Computed values

| compound | symmetry | method | result | lab value |
|---|---|---|---|---|
| SrCo(TeO3)2 | P21, No. 4 | r2SCAN+U | density 5.49 g/cc | - |
| ScAgSn | P63mc, No. 186 | r2SCAN meta-GGA | density 6.99 g/cc; energy above the lowest-energy combination of other phases -50 meV per atom; cohesive energy 3.89 eV per atom; total density of states (TDOS) at E_F 0.17 per eV per atom | - |
| Na5Au13 | R3m, No. 160 | r2SCAN meta-GGA | density 12.02 g/cc; energy above the lowest-energy combination of other phases 34 meV per atom; cohesive energy 3.06 eV per atom; total density of states (TDOS) at E_F 0.25 per eV per atom | - |
| Zr7Rh3 | P63mc, No. 186 | r2SCAN meta-GGA | density 7.54 g/cc; energy above the lowest-energy combination of other phases 0 meV per atom; cohesive energy 6.15 eV per atom; total density of states (TDOS) at E_F 0.95 per eV per atom | - |
| Ti2VSb | Ama2, No. 40 | r2SCAN meta-GGA | density 6.58 g/cc; energy above the lowest-energy combination of other phases 52 meV per atom; cohesive energy 4.50 eV per atom; total density of states (TDOS) at E_F 1.09 per eV per atom | - |
| ScIrGe2 | Pnma, No. 62 | r2SCAN meta-GGA | density 9.51 g/cc; energy above the lowest-energy combination of other phases 73 meV per atom; cohesive energy 5.43 eV per atom; total density of states (TDOS) at E_F 0.18 per eV per atom | - |
| ZrNb2H4 | I41/a, No. 88 | r2SCAN meta-GGA | density 6.81 g/cc; energy above the lowest-energy combination of other phases 60 meV per atom; cohesive energy 4.36 eV per atom; total density of states (TDOS) at E_F 0.43 per eV per atom | - |
| ZnMn2O3 | I-4m2, No. 119 | r2SCAN meta-GGA | density 4.96 g/cc; cohesive energy 4.55 eV per atom | - |
| NaPdBr4 | P21/c, No. 14 | r2SCAN+rVV10 | density 4.67 g/cc; cohesive energy 2.69 eV per atom; total density of states (TDOS) at E_F 0.337 per eV per atom | - |
| ordered CsI0.25Br0.75 | Im-3m, No. 229 | rev-vdW-DF2 | density 4.53 g/cc; energy above the lowest-energy combination of other phases -10 meV per atom | - |
| Mn11SiO24 | Cmmm, No. 65 | r2SCAN+U | density 5.14 g/cc; energy above the lowest-energy combination of other phases 14 meV per atom | - |
| U3Pd3Ga8 | C2/m, No. 12 | r2SCAN meta-GGA | density 10.18 g/cc; energy above the lowest-energy combination of other phases 28 meV per atom; cohesive energy 4.18 eV per atom; total density of states (TDOS) at E_F 0.50 per eV per atom | - |
| auric bromide | P21/c, No. 14 | r2SCAN+rVV10 | density 6.02 g/cc; cohesive energy 2.23 eV per atom | - |
| V2B3 | Cmcm, No. 63 | GGA-PBE | density 5.36 g/cc; energy above the lowest-energy combination of other phases -3 meV per atom; cohesive energy 6.71 eV per atom; total density of states (TDOS) at E_F 0.41 per eV per atom | - |
| orthorhombic yttrium manganate | - | r2SCAN meta-GGA | density 5.64 g/cc; energy above the lowest-energy combination of other phases -39 meV per atom; cohesive energy 6.20 eV per atom | YMnO3 (hexagonal, P63cm): density = 5.14 g/cm³ (single crystal) |
| NiCoS4 | P21/c, No. 14 | GGA-PBE | density 4.74 g/cc; energy above the lowest-energy combination of other phases 57 meV per atom; cohesive energy 3.97 eV per atom; total density of states (TDOS) at E_F 0.53 per eV per atom | - |